transition-state theory on HSE06-D3(BJ)//r2SCAN+rVV10 predicts that the reaction [C5H13O2Si]* + MoCl5 → Cl* + [C5H13O2Si]MoCl4* at a full inhibitor layer of trimethoxy(propyl)silane (bound by Si(nPr)(OMe)3 + H* → SiC5H13O2* + CH4O; 2.5 per nm²) on OH-terminated amorphous HfO2 (6.7 OH nm⁻²) (1.19 nm² periodic slab, gas held at 10 Pa) (remark: not checked against measurements; an unconfirmed saddle; its electronic state is in doubt; one patch of a glass that a learned potential made; the product can fall back, so it assumes a further step that takes 1 s; with estimated vibrations) has a log10 of the net rate per site in s⁻¹, ignoring competing reactions (250 °C) of -17.3, a log10 of the net rate per site in s⁻¹, ignoring competing reactions (400 °C) of -16.5 and a log10 of the net rate per site in s⁻¹, ignoring competing reactions (550 °C) of -15.9.
transition-state theory on r2SCAN+rVV10 predicts that the reaction Mo(NMe2)4 → C8H23MoN4* + H* (by C-H scission; Mo(NMe2)4 = tetrakis(dimethylamido)molybdenum) at a full inhibitor layer of aniline (bound by aniline → C6H6N* + ½ H2; 2.7 per nm²), less one molecule per cell, on bare W(110) (1.48 nm² cell, gas at 10 Pa) (remark: not checked against measurements; an unconfirmed saddle; assumes that the H is carried off; its electronic state is in doubt; with estimated vibrations) has a log10 of the net rate per site in s⁻¹, ignoring competing reactions (150 °C) of -1.5, a log10 of the net rate per site in s⁻¹, ignoring competing reactions (250 °C) of -2.4 and a log10 of the net rate per site in s⁻¹, ignoring competing reactions (350 °C) of -3.0.
transition-state theory on optB88-vdW//r2SCAN+rVV10 gives the reaction [C2H5O]* + RuCp2 → C5H5* + [C2H5O]Ru(C5H5) (RuCp2 = bis(cyclopentadienyl)ruthenium) at a full inhibitor layer of ethanol (bound by EtOH → C2H5O* + ½ H2; 5.7 per nm²), less one molecule per cell, on clean ruthenium (0001) surface (1.57 nm² periodic slab, gas held at 10 Pa) (remark: not checked against measurements; a lower path may exist; an inhibitor lifts off the surface, over an unknown barrier; from a constrained structure, not a true saddle; the separated products may be too high; with estimated vibrations) a log10 of the net rate per site in s⁻¹, ignoring competing reactions (150 °C) of -14.7 and a log10 of the net rate per site in s⁻¹, ignoring competing reactions (250 °C) of -12.0.
transition-state theory on r2SCAN+rVV10 gives the reaction InMe3 → InMe2* + Me* (InMe3 = trimethylindium) at a full inhibitor layer of butanethiol (bound by BuSH → C4H9S* + ½ H2; 5.6 per nm²), less one molecule per cell, on bare (100) face of TiN (1.78 nm² periodic slab, gas held at 10 Pa) (remark: not checked against measurements; from a constrained structure, not a true saddle; its electronic state is in doubt; other bonds change too; the inhibitors move aside, over an unknown barrier; the product can fall back, so it assumes a further step that takes 1 s; the reference layer relaxed to a lower form; the top may be a constrained point on the way into the layer; with estimated vibrations) a log10 of the net rate per site in s⁻¹, ignoring competing reactions (150 °C) of -14.0, a log10 of the net rate per site in s⁻¹, ignoring competing reactions (250 °C) of -14.1 and a log10 of the net rate per site in s⁻¹, ignoring competing reactions (350 °C) of -14.1.
transition-state theory on optB88-vdW//r2SCAN+rVV10 gives the reaction Mo(MeCp)(CO)2(NO) → Mo(MeCp)(CO)(NO)* + CO (Mo(MeCp)(CO)2(NO) = dicarbonyl(methylcyclopentadienyl)(nitrosyl)molybdenum) at a full inhibitor layer of acetic acid (bound by AcOH + OH* → C2H3O2* + H2O; 3.4 per nm²), less one molecule per cell, on OH-terminated amorphous SiO2 (4.1 OH nm⁻²) (1.45 nm² periodic slab, gas held at 10 Pa) (remark: not checked against measurements; an unconfirmed saddle; one patch of a glass that a learned potential made; the slab has a lower form; with estimated vibrations) a log10 of the net rate per site in s⁻¹, ignoring competing reactions (150 °C) of -12.0, a log10 of the net rate per site in s⁻¹, ignoring competing reactions (250 °C) of -10.1 and a log10 of the net rate per site in s⁻¹, ignoring competing reactions (350 °C) of -8.8.
transition-state theory on rev-vdW-DF2//r2SCAN+rVV10 gives the reaction HfCl4 → HfCl3* + Cl* at a full inhibitor layer of thiophene (bound by thiophene → C4H3S* + ½ H2; 4.7 per nm²) on bare Cu(111) (1.48 nm² cell, gas at 10 Pa) (remark: not checked against measurements; the inhibitors move aside, over an unknown barrier; the product can fall back, so it assumes a further step that takes 1 s; with estimated vibrations) a log10 of the net rate per site in s⁻¹, ignoring competing reactions (150 °C) of -23.7, a log10 of the net rate per site in s⁻¹, ignoring competing reactions (250 °C) of -21.5 and a log10 of the net rate per site in s⁻¹, ignoring competing reactions (350 °C) of -20.0.
transition-state theory on rev-vdW-DF2//r2SCAN+rVV10 predicts that the reaction [C2H5O]* + MoCl5 → Cl* + [C2H5O]MoCl4 at a full inhibitor layer of ethanol (bound by EtOH + OH* → C2H5O* + H2O; 3.4 per nm²), less one molecule per cell, on OH-terminated a-WO3 (4.1 OH/nm²) as a model for tungsten native oxide (1.46 nm² periodic slab, gas held at 10 Pa) (remark: not checked against measurements; a higher saddle may lie on the way; a lower path may exist; an unconfirmed saddle; one patch of a glass that a learned potential made; with estimated vibrations) has a log10 of the net rate per site in s⁻¹, ignoring competing reactions (250 °C) of -10.3, a log10 of the net rate per site in s⁻¹, ignoring competing reactions (400 °C) of -8.1 and a log10 of the net rate per site in s⁻¹, ignoring competing reactions (550 °C) of -6.7.
transition-state theory on r2SCAN+rVV10 predicts that the reaction [C4H9S]* + Hf(NMe2)4 → NMe2* + [C4H9S]Hf(NMe2)3 (Hf(NMe2)4 = tetrakis(dimethylamido)hafnium) at a full inhibitor layer of butanethiol (bound by BuSH → C4H9S* + H*; 2.5 per nm²) on bare TiC(100) (1.21 nm² cell, gas at 10 Pa) (remark: not checked against measurements; from a constrained structure, not a true saddle; the separated products may be too high; the true top may be higher; with estimated vibrations) has a log10 of the net rate per site in s⁻¹, ignoring competing reactions (150 °C) of -10.0, a log10 of the net rate per site in s⁻¹, ignoring competing reactions (250 °C) of -9.2 and a log10 of the net rate per site in s⁻¹, ignoring competing reactions (350 °C) of -8.6.
transition-state theory on optB88-vdW//r2SCAN+rVV10 predicts that the reaction Ge2H6 → GeH2(GeH3)* + H* on pristine Ge(100) with tilted dimers in a p(2×2) arrangement (1.28 nm² periodic slab, gas held at 10 Pa) (remark: r2SCAN+rVV10 missed its lab check on sticking probabilities; a lower path may exist; the product can fall back, so it assumes a further step that takes 1 s) has a log10 of the net rate per site in s⁻¹, ignoring competing reactions (150 °C) of 0.8, a log10 of the net rate per site in s⁻¹, ignoring competing reactions (250 °C) of 0.3, a log10 of the net rate per site in s⁻¹, ignoring competing reactions (350 °C) of -1.5 and a log10 of the net rate per site in s⁻¹, ignoring competing reactions (450 °C) of -3.0.
transition-state theory on r2SCAN+rVV10 gives the reaction MoCl5 → MoCl4* + Cl* at a full inhibitor layer of aniline (bound by aniline + OH* → C6H6N* + H2O; 3.3 per nm²) on hydroxylated hexagonal La2O3(0001) slab with a surface OH concentration of 10.0 nm⁻² (1.20 nm² periodic slab, gas held at 10 Pa) (remark: not checked against measurements; a higher saddle may lie on the way; a surface atom is drawn up, over an unknown barrier; an unconfirmed saddle; other bonds change too; the adsorbed precursor is ionized, so this holds only at about one per cell; the inhibitors move aside, over an unknown barrier; the product can fall back, so it assumes a further step that takes 1 s; the slab has a lower form; the surface has many forms, and lower ones may exist; with estimated vibrations) a log10 of the net rate per site in s⁻¹, ignoring competing reactions (250 °C) of -6.7, a log10 of the net rate per site in s⁻¹, ignoring competing reactions (400 °C) of -8.3 and a log10 of the net rate per site in s⁻¹, ignoring competing reactions (550 °C) of -9.3.
transition-state theory on ωB97M-V//r2SCAN+rVV10 predicts that the reaction N-H* + Si(NCO)4 → N-Si(NCO)3* + HNCO on amorphous Si3N4 surface with 4.3 NH2 nm⁻² and 4.3 NH nm⁻² (1.16 nm² periodic slab, gas held at 10 Pa) (remark: r2SCAN+rVV10 missed its lab check on sticking probabilities; its edge-sharing tetrahedra may be unusually reactive; one patch of a glass that a learned potential made; the slab has a lower form) has a log10 of the net rate per site in s⁻¹, ignoring competing reactions (150 °C) of 2.5, a log10 of the net rate per site in s⁻¹, ignoring competing reactions (250 °C) of 1.2, a log10 of the net rate per site in s⁻¹, ignoring competing reactions (350 °C) of 0.3 and a log10 of the net rate per site in s⁻¹, ignoring competing reactions (450 °C) of -0.3.
transition-state theory on optB88-vdW//r2SCAN+rVV10 predicts that the reaction C4H7O* → C3H7* + CO* at a full inhibitor layer of butanal (bound by butanal → C4H7O* + ½ H2; 5.4 per nm²) on clean platinum (111) surface (surface cell area 1.67 nm²) (remark: r2SCAN+rVV10 missed its lab check on layers' densities and losses; other bonds change too; the loss may only thin the layer; the product can fall back, so it assumes a further step that takes 1 s; the products may lie far above their lowest places; the reference surface relaxed to a lower form; with estimated vibrations) has a log10 of the net rate per site in s⁻¹, ignoring competing reactions (150 °C) of -6.6, a log10 of the net rate per site in s⁻¹, ignoring competing reactions (250 °C) of -2.7, a log10 of the net rate per site in s⁻¹, ignoring competing reactions (350 °C) of -0.6 and a log10 of the net rate per site in s⁻¹, ignoring competing reactions (450 °C) of -0.4.